First-principles data

Formula; Symmetry; Case; Theory; Remark; Result
Mg₂O₄Si; #36; nitrogen at the oxygen position, 4a site, fractional coordinates 0, 0.01, 0.25, growth limit where the defect forms most readily; r2SCAN with HSE06 band edges; further charges may be stable; "formation energy with Fermi level at valence band top (charge 0) 1.94 eV; formation energy with Fermi level at valence band top (charge -1) 4.48 eV"
Ca₄NiO₆; #167; vacancy on the oxygen sublattice, equilibrated with the crystal's decomposition phases; r2SCAN with HSE06 band edges; -; formation energy with Fermi level at valence band top (charge 0) 1.89 eV
La₄N₂Se₃; #15; bromine at the selenium position, 8f site at (0.12, 0.13, 0.54), most favorable growth conditions for the defect; r2SCAN+rVV10 with HSE06 band edges; further charges may be stable; formation energy with Fermi level at valence band top (charge 0) 0.23 eV
calcite-type BInO₃; -; silicon at the boron position, growth conditions giving the lowest defect formation energy; r2SCAN with HSE06 band edges; further charges may be stable; formation energy with Fermi level at valence band top (charge +1) -1.10 eV
Ba₂O₅Y₂; #12; chlorine at the oxygen position, 2a site, fractional coordinates 0, 0, 0, growth limit where the defect forms most readily; r2SCAN with HSE06 band edges; further charges may be stable; formation energy with Fermi level at valence band top (charge +1) -1.50 eV
CuPt-ordered Ga₀.₅Al₀.₅As; #160; aluminum interstitial, growth conditions giving the lowest defect formation energy; r2SCAN with HSE06 band edges; -; "formation energy with Fermi level at valence band top (charge +2) 1.77 eV; formation energy with Fermi level at valence band top (charge +1) 1.68 eV; formation energy with Fermi level at valence band top (charge 0) 3.38 eV; formation energy with Fermi level at valence band top (charge -1) 5.33 eV"
Ba₃O₈V₂; #166; molybdenum at the vanadium position, growth conditions giving the lowest defect formation energy; r2SCAN with HSE06 band edges; -; "formation energy with Fermi level at valence band top (charge +1) -3.83 eV; formation energy with Fermi level at valence band top (charge 0) 0.60 eV"
majindeite (Mg₂Mo₃O₈); -; rhenium at the molybdenum position, growth conditions giving the lowest defect formation energy; r2SCAN with HSE06 band edges; further charges may be stable; "formation energy with Fermi level at valence band top (charge +1) -1.55 eV; formation energy with Fermi level at valence band top (charge 0) 0.14 eV"
O₄Rb₂TbY; #164; vanadium at the yttrium position, growth conditions giving the lowest defect formation energy; r2SCAN with HSE06 band edges; -; "formation energy with Fermi level at valence band top (charge +2) -2.60 eV; formation energy with Fermi level at valence band top (charge +1) -0.36 eV; formation energy with Fermi level at valence band top (charge 0) 2.46 eV; formation energy with Fermi level at valence band top (charge -1) 6.37 eV"
BiGaIr₂S₆; #11; manganese at the iridium position, lattice site 2e (0.25, 0.25, 0.75), growth environment where the defect forms most readily; r2SCAN with HSE06 band edges; further charges may be stable; "formation energy with Fermi level at valence band top (charge 0) 0.30 eV; formation energy with Fermi level at valence band top (charge -1) 0.91 eV"
ZnGaON; Pca21; S on N's site, in equilibrium with the phases into which the crystal would decompose; r2SCAN with HSE06 band edges; -; formation energy with Fermi level at valence band top (charge +1) -0.52 eV
Ba2Bi2O7; Imma; interstitial O, in equilibrium with the phases into which the crystal would decompose; r2SCAN with HSE06 band edges; -; "formation energy with Fermi level at valence band top (charge +2) -0.58 eV; formation energy with Fermi level at valence band top (charge +1) -0.40 eV"
Ba₂N₃V; #64; barium interstitial, growth conditions giving the lowest defect formation energy; r2SCAN with HSE06 band edges; further charges may be stable; "formation energy with Fermi level at valence band top (charge +2) -0.61 eV; formation energy with Fermi level at valence band top (charge +1) 1.61 eV"
baddeleyite O₂Ti; -; titanium interstitial, growth conditions giving the lowest defect formation energy; r2SCAN with HSE06 band edges; further charges may be stable; "formation energy with Fermi level at valence band top (charge +2) -2.44 eV; formation energy with Fermi level at valence band top (charge +1) 0.54 eV"
orthorhombic HfO₃Sr; #62; aluminum at the hafnium position, growth conditions giving the lowest defect formation energy; r2SCAN with HSE06 band edges; -; "formation energy with Fermi level at valence band top (charge +2) 0.04 eV; formation energy with Fermi level at valence band top (charge 0) 1.71 eV; formation energy with Fermi level at valence band top (charge -1) 2.80 eV"
O₃SnTi; #11; titanium interstitial, growth conditions giving the lowest defect formation energy; r2SCAN+rVV10 with HSE06 band edges; further charges may be stable; "formation energy with Fermi level at valence band top (charge +4) -2.26 eV; formation energy with Fermi level at valence band top (charge +3) -0.99 eV; formation energy with Fermi level at valence band top (charge +2) 0.74 eV"
GaInO₆Zn₃; #160; aluminum at the zinc position, 3a site, fractional coordinates 0, 0, 0.12, growth limit where the defect forms most readily; r2SCAN with HSE06 band edges; further charges may be stable; formation energy with Fermi level at valence band top (charge 0) 0.37 eV
tetragonal perovskite BaO₃Ti; -; oxygen interstitial, growth conditions giving the lowest defect formation energy; r2SCAN with HSE06 band edges; By its imaginary polar vibration the perfect crystal would distort at 0 K, and these numbers are for the undistorted form; "formation energy with Fermi level at valence band top (charge +1) 2.04 eV; formation energy with Fermi level at valence band top (charge 0) 2.87 eV; formation energy with Fermi level at valence band top (charge -1) 5.96 eV; formation energy with Fermi level at valence band top (charge -2) 7.87 eV"
AlMnSi; #107; arsenic at the silicon position, growth conditions giving the lowest defect formation energy; r2SCAN with HSE06 band edges; further charges may be stable; formation energy with Fermi level at valence band top (charge +1) 0.76 eV
ilmenite-type LiNbO3; R-3; W on Nb's site, in the growth that favours it most; r2SCAN with HSE06 band edges; further charges may be stable; "formation energy with Fermi level at valence band top (charge +1) -3.63 eV; formation energy with Fermi level at valence band top (charge 0) 0.95 eV; formation energy with Fermi level at valence band top (charge -1) 5.37 eV; formation energy with Fermi level at valence band top (charge -2) 10.53 eV; formation energy with Fermi level at valence band top (charge -3) 15.68 eV"
Sr6SnO8; Fm-3m; N on O's site, site 24e at 0.21 0 0, in the growth that favours it most; r2SCAN with HSE06 band edges; further charges may be stable; formation energy with Fermi level at valence band top (charge +3) -0.95 eV
AlBaNbO₅; #15; lanthanum at the barium position, growth conditions giving the lowest defect formation energy; r2SCAN with HSE06 band edges; further charges may be stable; "formation energy with Fermi level at valence band top (charge +1) -3.77 eV; formation energy with Fermi level at valence band top (charge 0) 0.20 eV"
Bi₂MgO₆; #136; chlorine at the oxygen position, defect at 4f (0.3, 0.3, 0), referenced to the host's decomposition phases; r2SCAN with HSE06 band edges; further charges may be stable; formation energy with Fermi level at valence band top (charge +1) 1.15 eV
CuLuS₃Sr; #63; manganese at the copper position, growth conditions giving the lowest defect formation energy; r2SCAN with HSE06 band edges; further charges may be stable; "formation energy with Fermi level at valence band top (charge +1) -0.60 eV; formation energy with Fermi level at valence band top (charge 0) 1.55 eV"